cubic InP in F4̄3m, #216, P on the In site adjacent to Mg at the In position, most favourable atomic arrangement for each defect charge | DFT-r2SCAN | lowest principal value of the force dipole tensor at defect charge q = -1, Fermi level at the top of the valence band (positive when it dilates the crystal) -9.6 eV | middle principal elastic dipole moment at charge -1, Fermi level at VBM (sign convention: positive expands the crystal) -9.3 eV | largest eigenvalue of the defect force-dipole tensor at charge -1, with the Fermi level at the valence band edge (positive when the defect expands the lattice) -0.1 eV
monoclinic O₂Zr, Sc at the Zr position, most favourable atomic arrangement for each defect charge | DD-r2SCAN (remark: not checked against measurements) | lowest principal value of the force dipole tensor at defect charge q = -1, Fermi level at the top of the valence band (positive when it dilates the crystal) -1.8 eV | middle principal elastic dipole moment at charge -1, Fermi level at VBM (sign convention: positive expands the crystal) -1.3 eV | largest eigenvalue of the defect force-dipole tensor at charge -1, with the Fermi level at the valence band edge (positive when the defect expands the lattice) 3.1 eV
CaF₂ (calcium fluoride) in Fm3̄m, #225, Y at the Ca position adjacent to Na at the Ca position, most favourable atomic arrangement for each defect charge | DFT-r2SCAN (remark: not checked against measurements) | lowest eigenvalue of the elastic dipole tensor in charge state 0 (positive for lattice expansion) 0.2 eV | intermediate principal elastic dipole component, charge 0 (sign convention: positive = expansive) 0.2 eV | P_1 in the 0 charge state (elastic dipole principal values ordered P_1 ≥ P_2 ≥ P_3, positive for dilatation of the crystal) 0.4 eV
hexagonal GaN, Mg at the Ga position adjacent to B at the Ga position, most favourable atomic arrangement for each defect charge | DD-r2SCAN (remark: not checked against measurements) | lowest eigenvalue of the elastic dipole tensor in charge state 0 (positive for lattice expansion) -11.0 eV | intermediate principal elastic dipole component, charge 0 (sign convention: positive = expansive) -5.1 eV | P_1 in the 0 charge state (elastic dipole principal values ordered P_1 ≥ P_2 ≥ P_3, positive for dilatation of the crystal) 2.8 eV
sinoite (N₂OSi₂), P at the Si position adjacent to Al at the Si position, most favourable atomic arrangement for each defect charge | DFT-HSE06 (remark: the pair may not be bound; not checked against measurements) | lowest principal value of the force dipole tensor at defect charge q = -2, Fermi level at the top of the valence band (positive when it dilates the crystal) 6.5 eV | middle principal elastic dipole moment at charge -2, Fermi level at VBM (sign convention: positive expands the crystal) 15.4 eV | largest eigenvalue of the defect force-dipole tensor at charge -2, with the Fermi level at the valence band edge (positive when the defect expands the lattice) 20.8 eV
diamond-cubic Ge in Fd3̄m, #227, Li at an interstitial site adjacent to substitutional B, most favourable atomic arrangement for each defect charge | DD-r2SCAN | lowest eigenvalue of the elastic dipole tensor in charge state 0 (positive for lattice expansion) -7.5 eV | intermediate principal elastic dipole component, charge 0 (sign convention: positive = expansive) -6.0 eV | P_1 in the 0 charge state (elastic dipole principal values ordered P_1 ≥ P_2 ≥ P_3, positive for dilatation of the crystal) -6.0 eV
4H-CSi, vanadium at the Si position, most favourable atomic arrangement for each defect charge | DFT-r2SCAN (remark: not checked against measurements) | lowest principal value of the force dipole tensor at defect charge q = -1, Fermi level at the top of the valence band (positive when it dilates the crystal) 8.3 eV | middle principal elastic dipole moment at charge -1, Fermi level at VBM (sign convention: positive expands the crystal) 8.3 eV | largest eigenvalue of the defect force-dipole tensor at charge -1, with the Fermi level at the valence band edge (positive when the defect expands the lattice) 9.1 eV
wurtzite BeO in P6₃mc, #186, Ga at an interstitial site, most stable configuration on the diffusion path | DFT-PBEsol (remark: not checked against measurements) | lowest principal value of the force dipole tensor at defect charge q = +3, Fermi level at the top of the valence band (positive when it dilates the crystal) 15.7 eV | middle principal elastic dipole moment at charge +3, Fermi level at VBM (sign convention: positive expands the crystal) 17.7 eV | largest eigenvalue of the defect force-dipole tensor at charge +3, with the Fermi level at the valence band edge (positive when the defect expands the lattice) 36.2 eV
polar orthorhombic HfO₂ in Pca2₁, #29, La at the Hf position adjacent to F at the O position, most favourable atomic arrangement for each defect charge | DFT-r2SCAN (remark: not checked against measurements) | lowest principal value of the force dipole tensor at defect charge q = -2, Fermi level at the top of the valence band (positive when it dilates the crystal) 16.7 eV | middle principal elastic dipole moment at charge -2, Fermi level at VBM (sign convention: positive expands the crystal) 19.6 eV | largest eigenvalue of the defect force-dipole tensor at charge -2, with the Fermi level at the valence band edge (positive when the defect expands the lattice) 33.2 eV
rutile SnO2 in P42/mnm, F on O's site next to In on Sn's site, in its lowest form at each charge | DD-r2SCAN (remark: the supercell may bias an open shell's anisotropy; not checked against measurements) | lowest principal value of the force dipole tensor at defect charge q = +1, Fermi level at the top of the valence band (positive when it dilates the crystal) -2.0 eV | middle principal elastic dipole moment at charge +1, Fermi level at VBM (sign convention: positive expands the crystal) 9.9 eV | largest eigenvalue of the defect force-dipole tensor at charge +1, with the Fermi level at the valence band edge (positive when the defect expands the lattice) 16.6 eV
wurtzite ZnO in P63mc, Ag on Zn's site next to interstitial Li, in its lowest form at each charge | DD-r2SCAN (remark: not checked against measurements) | lowest eigenvalue of the elastic dipole tensor in charge state 0 (positive for lattice expansion) 10.3 eV | intermediate principal elastic dipole component, charge 0 (sign convention: positive = expansive) 11.3 eV | P_1 in the 0 charge state (elastic dipole principal values ordered P_1 ≥ P_2 ≥ P_3, positive for dilatation of the crystal) 12.2 eV
monoclinic Ga₂O₃, N at the O position adjacent to Ca at the Ga position, most favourable atomic arrangement for each defect charge | DFT-r2SCAN (remark: the supercell may bias an open shell's anisotropy; not checked against measurements) | lowest principal value of the force dipole tensor at defect charge q = +3, Fermi level at the top of the valence band (positive when it dilates the crystal) 15.4 eV | middle principal elastic dipole moment at charge +3, Fermi level at VBM (sign convention: positive expands the crystal) 21.6 eV | largest eigenvalue of the defect force-dipole tensor at charge +3, with the Fermi level at the valence band edge (positive when the defect expands the lattice) 30.2 eV
C in Fd-3m, Al on C's site next to Mg on C's site, in its lowest form at each charge | DFT-r2SCAN | lowest principal value of the force dipole tensor at defect charge q = -1, Fermi level at the top of the valence band (positive when it dilates the crystal) 16.1 eV | middle principal elastic dipole moment at charge -1, Fermi level at VBM (sign convention: positive expands the crystal) 63.2 eV | largest eigenvalue of the defect force-dipole tensor at charge -1, with the Fermi level at the valence band edge (positive when the defect expands the lattice) 63.2 eV
wurtzite AlN, vacant Al site adjacent to Sc at the Al position, most favourable atomic arrangement for each defect charge | DD-r2SCAN (remark: not checked against measurements) | lowest principal value of the force dipole tensor at defect charge q = -3, Fermi level at the top of the valence band (positive when it dilates the crystal) -14.7 eV | middle principal elastic dipole moment at charge -3, Fermi level at VBM (sign convention: positive expands the crystal) 34.5 eV | largest eigenvalue of the defect force-dipole tensor at charge -3, with the Fermi level at the valence band edge (positive when the defect expands the lattice) 37.1 eV
c-Si, vanadium at an interstitial site adjacent to substitutional Au, most favourable atomic arrangement for each defect charge | DD-r2SCAN | lowest principal value of the force dipole tensor at defect charge q = -1, Fermi level at the top of the valence band (positive when it dilates the crystal) 3.0 eV | middle principal elastic dipole moment at charge -1, Fermi level at VBM (sign convention: positive expands the crystal) 3.0 eV | largest eigenvalue of the defect force-dipole tensor at charge -1, with the Fermi level at the valence band edge (positive when the defect expands the lattice) 10.2 eV
HfZrO4 in Pc, La on Hf's site next to W on Hf's site, an ordered alloy, in its lowest form at each charge | DFT-r2SCAN (remark: the supercell may bias an open shell's anisotropy; not checked against measurements) | lowest eigenvalue of the elastic dipole tensor in charge state 0 (positive for lattice expansion) 11.0 eV | intermediate principal elastic dipole component, charge 0 (sign convention: positive = expansive) 14.0 eV | P_1 in the 0 charge state (elastic dipole principal values ordered P_1 ≥ P_2 ≥ P_3, positive for dilatation of the crystal) 18.1 eV
α-quartz SiO2 in P3221, B on Si's site next to interstitial K, in its lowest form at each charge | DD-r2SCAN (remark: depends on the cell's size; not checked against measurements) | lowest eigenvalue of the elastic dipole tensor in charge state 0 (positive for lattice expansion) -1.3 eV | intermediate principal elastic dipole component, charge 0 (sign convention: positive = expansive) 5.6 eV | P_1 in the 0 charge state (elastic dipole principal values ordered P_1 ≥ P_2 ≥ P_3, positive for dilatation of the crystal) 12.1 eV
beta-N₄Si₃, Mg at the Si position adjacent to B at the Si position, most favourable atomic arrangement for each defect charge | DD-r2SCAN (remark: the supercell may bias an open shell's anisotropy; not checked against measurements) | lowest eigenvalue of the elastic dipole tensor in charge state 0 (positive for lattice expansion) -11.1 eV | intermediate principal elastic dipole component, charge 0 (sign convention: positive = expansive) 12.1 eV | P_1 in the 0 charge state (elastic dipole principal values ordered P_1 ≥ P_2 ≥ P_3, positive for dilatation of the crystal) 20.5 eV
rhombohedral LaAlO3 in R-3c, Mg on Al's site next to interstitial H, in its lowest form at each charge | HSEsol (remark: rough, as the host's stress is far from linear; not checked against measurements) | lowest eigenvalue of the elastic dipole tensor in charge state 0 (positive for lattice expansion) 6.0 eV | intermediate principal elastic dipole component, charge 0 (sign convention: positive = expansive) 12.0 eV | P_1 in the 0 charge state (elastic dipole principal values ordered P_1 ≥ P_2 ≥ P_3, positive for dilatation of the crystal) 19.3 eV
hexagonal GeO₂, Co at an interstitial site, most stable configuration on the diffusion path | DFT-PBEsol (remark: a rival form or path lies close; the supercell may bias an open shell's anisotropy; not checked against measurements) | lowest principal value of the force dipole tensor at defect charge q = +2, Fermi level at the top of the valence band (positive when it dilates the crystal) 0.6 eV | middle principal elastic dipole moment at charge +2, Fermi level at VBM (sign convention: positive expands the crystal) 2.4 eV | largest eigenvalue of the defect force-dipole tensor at charge +2, with the Fermi level at the valence band edge (positive when the defect expands the lattice) 3.0 eV
ZB AsGa, Cu at the Ga position adjacent to As on the Ga site, most favourable atomic arrangement for each defect charge | DFT-HSE06 | lowest eigenvalue of the elastic dipole tensor in charge state 0 (positive for lattice expansion) -0.9 eV | intermediate principal elastic dipole component, charge 0 (sign convention: positive = expansive) -0.8 eV | P_1 in the 0 charge state (elastic dipole principal values ordered P_1 ≥ P_2 ≥ P_3, positive for dilatation of the crystal) -0.7 eV
MgO in Fm-3m, F on O's site next to a vacancy of O, in the lowest form on its migration path | DFT-PBEsol (remark: the pair may not be bound; not checked against measurements) | lowest principal value of the force dipole tensor at defect charge q = +3, Fermi level at the top of the valence band (positive when it dilates the crystal) 9.2 eV | middle principal elastic dipole moment at charge +3, Fermi level at VBM (sign convention: positive expands the crystal) 11.9 eV | largest eigenvalue of the defect force-dipole tensor at charge +3, with the Fermi level at the valence band edge (positive when the defect expands the lattice) 11.9 eV
c-In₂O₃, Ti at the In position adjacent to C at the O position, most favourable atomic arrangement for each defect charge | DFT-r2SCAN (remark: not checked against measurements) | lowest principal value of the force dipole tensor at defect charge q = +1, Fermi level at the top of the valence band (positive when it dilates the crystal) -6.8 eV | middle principal elastic dipole moment at charge +1, Fermi level at VBM (sign convention: positive expands the crystal) -2.5 eV | largest eigenvalue of the defect force-dipole tensor at charge +1, with the Fermi level at the valence band edge (positive when the defect expands the lattice) 1.0 eV
cubic AsB in F4̄3m, #216, H at an interstitial site adjacent to Si at the B position, most favourable atomic arrangement for each defect charge | DFT-r2SCAN (remark: not checked against measurements) | lowest eigenvalue of the elastic dipole tensor in charge state 0 (positive for lattice expansion) 8.4 eV | intermediate principal elastic dipole component, charge 0 (sign convention: positive = expansive) 17.1 eV | P_1 in the 0 charge state (elastic dipole principal values ordered P_1 ≥ P_2 ≥ P_3, positive for dilatation of the crystal) 17.1 eV